First-principles data

Within ωB97M-V//r2SCAN+rVV10, the reaction [C4H9O3P]H* + Hf(MeCp)2Me(OMe) → [C4H9O3P]Hf(MeCp)2(OMe)* + CH4 (Hf(MeCp)2Me(OMe) = methoxo(methyl)bis(methylcyclopentadienyl)hafnium) at a full inhibitor layer of butylphosphonic acid (bound by BuPO3H2 + OH* → PC4H10O3* + H2O; 3.4 per nm²) on amorphous SiO2 surface with an OH density of 4.1 nm⁻² (1.45 nm² cell) (remark: not checked against measurements; a spectator ligand has slipped on or left its metal; one patch of a glass that a learned potential made; the slab has a lower form) is found to have a reaction energy (from the separated reactants to the adsorbed products) of -2.31 eV.